| compound | space group | case | theory | out-of-plane (c-axis) ρλ product [10⁻¹⁶ Ω m²] |
|---|---|---|---|---|
| AgCu₃Al₂ | P3m1 | - | r2SCAN | 9.843 |
| SrCu2GeSi | I4mm | on the lattice of SrAg2GeSi | PBEsol | 10.96 |
| SrMgAg | I4/mmm | - | r2SCAN | 24.79 |
| NbAu2Zn3 | P4/mmm | - | PBEsol | 10.89 |
| Zn₂LaInSi | I4mm | - | r2SCAN | 45.94 |
| In2Au2Pd | P-3m1 | - | PBEsol | 9.842 |
| HfAu2Zn | P4/mmm | - | r2SCAN | 14.64 |
| SrZnSb | P63/mmc | - | r2SCAN | 37.51 |
| TaGe₂ | P4/nmm | - | r2SCAN | 50.58 |
| CaAlGa₃ | I-4m2 | - | PBEsol | 37.47 |
| ZrTiCu | P4/mmm | - | r2SCAN | 37.99 |
| Mg₅Zn | R32 | - | r2SCAN | 10.88 |
| CdAg5 | P4/mmm | - | PBEsol | 9.766 |
| SrAlGa4 | P6/mmm | on the lattice of SrMgGa4 | PBEsol | 21.67 |
| ZrNi2Si2 | I4/mmm | +0.75% uniaxial strain along [001] | r2SCAN | 7.063 |
| ordered CuGa₀.₅In₁.₅ | P-4m2 | - | PBEsol | 9.616 |
| NiIr5 | P-6m2 | - | r2SCAN | 6.577 |
| TaCu₅ | P4/mmm | - | r2SCAN | 12.22 |
| TiAlSb | P4/nmm | on the lattice of TiGaSb | r2SCAN | 17.75 |
| PtAu | P4/mmm | superlattice with 3/3 periodicity | PBEsol | 11.16 |
| BaGa₂Si₂ | P-3m1 | using the BaAl₂Si₂ cell parameters | PBEsol | 50.13 |
| Zr₂AgSi | P4/mmm | using the Zr₂AgAl cell parameters | r2SCAN | 31.20 |
| YPdZnGe₂ | I-4m2 | using the YPdZnSi₂ cell parameters | r2SCAN | 22.39 |
| MoPd₅ | P-62m | - | r2SCAN | 13.03 |